| crystal | symmetry | observed | theory | heat of formation [eV per atom] |
|---|---|---|---|---|
| Au$_{3}$La$_{3}$Sb$_{4}$ | I-43d, #220 | - | r2SCAN+rVV10 | -1.09 |
| HfN$_{2}$Ti$_{2}$ | R-3m, #166 | - | DFT-r2SCAN | -1.62 |
| BaBiSb | P2$_{1}$/m, #11 | - | DFT-r2SCAN | -0.85 |
| Ag$_{3}$Mg$_{4}$ | I4/mmm, #139 | - | DFT-r2SCAN | -0.19 |
| IrLuO$_{6}$Sr$_{3}$ | R-3c, #167 | - | DFT-r2SCAN | -2.77 |
| AlO$_{5}$Ti$_{2}$ | C2/m, #12 | - | DFT-HSE06 | -3.13 |
| ε-GaTe | - | GaTe (C2/m): formation enthalpy = -78 kJ/mol (298 K, calorimetry) | DFT-r2SCAN | -0.44 |
| Ca$_{4}$InO$_{5}$ | I4/m, #87 | - | DFT-PBEsol | -2.62 |
| Au$_{3}$Ta | I4/mmm, #139 | - | DFT-r2SCAN | 0.03 |
| Be$_{2}$GeSb$_{4}$Sn | I-4, #82 | - | r2SCANh | -0.03 |
| Na$_{2}$PPd$_{6}$ | Fm-3m, #225 | - | DFT-r2SCAN | -0.40 |
| O$_{4}$Pb$_{2}$Sn | Pbam, #55 | - | r2SCAN+rVV10 | -1.58 |
| CsHoO$_{8}$P$_{2}$Rb$_{2}$ | P-3m1, #164 | - | DFT-r2SCAN | -2.82 |
| hexagonal BaO$_{3}$Ti | P6$_{3}$/mmc, #194 | BaO3Ti (P4mm): formation enthalpy = -1647 kJ/mol (298 K) | r2SCANh | -3.43 |
| InRhSc$_{2}$ | Fm-3m, #225 | - | r2SCAN+rVV10 | -0.69 |
| Hf$_{3}$Ni$_{3}$Sb$_{4}$ | I-43d, #220 | - | r2SCAN+rVV10 | -0.63 |